DFT results

r2SCAN+rVV10 predicts that one Zr atom on free-standing graphene with a divacancy whose 4 rim atoms are each terminated by one H (initial adsorption site, periodic layer of 74 atoms per supercell) has a WF, atom side of 3.64 eV.
ωB97M-V/SMD//B3LYP-D4 gives Si-H scission by F⁻ (aq., Si(SiH3)2(OH)-H cluster for Si) (1 M etchant, 3 more waters treated explicitly, associative channel) (remark: this method missed its lab check) a relative Gibbs energy of the pre-reactive complex (25 °C, separated reactants as zero) of 22.0 kJ mol⁻¹, a ΔG‡(TS1) vs. separated reactants (Si–F formation, 25 °C) of 42.4 kJ mol⁻¹, a ΔG_IM relative to the sum of the isolated reactants (adduct intermediate, T = 25 °C) of 31.1 kJ mol⁻¹, a G_TS2 − ΣG(isolated reactants) at 25 °C (cleavage of the Si–H bond accompanied by 2 H transfers) of 83.9 kJ mol⁻¹ and a ΔG of the product complex vs. separated reactants (25 °C) of -38.3 kJ mol⁻¹.
ωB97M-V//r2SCAN+rVV10 gives the reaction N-H* + Ru(EtCp)2 → N-Ru(EtCp)* + EtCpH (first ligand exchange) on β-Si3N4(0001) terminated with 6.0 NH2 and 6.0 NH groups per nm² (1.50 nm² surface cell) (remark: r2SCAN+rVV10 missed its lab check on barriers) an activation barrier from the adsorbed state of 3.40 eV, a TS energy vs. separated reactants of 2.61 eV, a reverse reaction barrier relative to the adsorbed product state of 0.84 eV and an overall reaction barrier, maximum energy rise from any state to a subsequent state, including product desorption of 3.40 eV.
detailed balance with unit sticking on rev-vdW-DF2 predicts that AlClF2* on Al-terminated RuAl(100) (remark: this method missed its lab check on binding energies) has a log10 k_des (s⁻¹) at 200 °C of -11.2, a log10 k_des (s⁻¹) at 300 °C of -6.2 and a log10 k_des (s⁻¹) at 400 °C of -2.8.
optB88-vdW//r2SCAN+rVV10 gives the reaction C5H7O2* + H2 → Hacac + H* at a full inhibitor layer of acetylacetone (enol) (bound by Hacac + OH* → C5H7O2* + H2O; 3.0 per nm²) on hydroxylated monoclinic ZrO2(-111), with 4.5 bridging OH per nm² (1.33 nm² cell) (remark: r2SCAN+rVV10 missed its lab check on layers' densities and losses) an E_a from the adsorbed state of 2.29 eV, an apparent activation energy relative to the separated reactants of 2.20 eV, an energy of the adsorbed products relative to the separated reactants of 1.96 eV, a ΔE_rxn (separated reactants → separated products) of 2.85 eV and an energy required to desorb the gaseous product of 0.88 eV.
DFT-HSE06 gives a Si atom (bonded to 1 H at 1.50 Å, 3 O at 1.73 to 1.76 Å and 1 N at 1.82 Å; bonded to the added H; 3.1 Å into the amorphous Si4O5N2 from the interface) at interstitial H (charge -1; 4.2 Å into the amorphous Si4O5N2 from the interface) in a stack of Si4O5N2 on (001) silicon (remark: one small model of the interface) a ground-state Si partial charge from intrinsic atomic orbitals of 1.48 e.
HSE06 (partly with r2SCAN force constants) + T-matrix and Boltzmann transport predicts that Zn_{Mg} in MgO (space group Fm-3m) (BTE-RTA at 300 K, neutral defect density of 1e20 cm^-3) (remark: the same calculation in r2SCAN missed its lab check) has a frequency up to which the spectral thermal conductivity integrates to 50% of κ_lat of 6.7 THz and a MFP at the 50% point of the phonon thermal conductivity accumulation function of 29 nm.
PBE0-D3(BJ) predicts that the gas-phase reaction MoO2Cl2(C2H4) → MoO2Cl2 + C2H4 (remark: a ligand is only loosely held) has a r_min(Mo–C), leaving ligand, reactant of 3.518 Å, a maximum Mo–C bond distance to the dissociating ligand in the undissociated reactant of 3.622 Å, a sum of Wiberg-Mayer bond orders to the leaving ligand of 0.04, a q_Bader(LG), reactant (LG = leaving group) of 0.02 e and a D_e (frozen fragment geometries) of 20 kJ mol⁻¹.
r2SCAN+rVV10 gives fluorine adatom on hydrogen-terminated silicon (100)-(2×1) with one hydrogen atom on each dimer atom (coverage of 0.85 × 10¹⁴ cm⁻²) (remark: a bond of the surface opens; some Bader basins are ill defined) a net QTAIM charge of the adsorbate of -0.89 e.
r2SCAN+rVV10 predicts that hydroxylated anatase TiO2(001) with 4.7 terminal OH/nm² after adsorption of 1.6 HCl/nm² (1.28 nm² surface cell) has an avg. Bader partial charge, added H on 1 O of 0.62 e and an average H-O distance for added H with 1 bonded O neighbors of 0.974 Å.
transition-state theory on optB88-vdW//r2SCAN+rVV10 gives the reaction [C5H7O2]* + RuO4 → [C5H7O2]O2RuO2* at a full inhibitor layer of acetylacetone (enol) (bound by Hacac → C5H7O2* + ½ H2; 3.4 per nm²) on bare TiN(100) (1.78 nm² cell, gas at 10 Pa) (remark: not checked against measurements; each molecule is taken to wait as the bound ion; its electronic state is in doubt; the adsorbed precursor is ionized, so this holds only at about one per cell; with estimated vibrations) a base-10 logarithm of the unimolecular rate constant from the adsorbed state in s⁻¹ at 250 °C of -0.3.
DFT-HSE06 gives dual cation-doped m-ZrO2 (P21/c) with Al on 12.5% and Si on 6.25% of cation sites and charge-compensating vacancies on 3.12% of O sites (σ = 0, single SQS configuration, Zr26Al4Si2O62) (remark: not checked against measurements; the monoclinic phase is strongly distorted) a calculated E_gap (counting any defect levels) of 5.46 eV.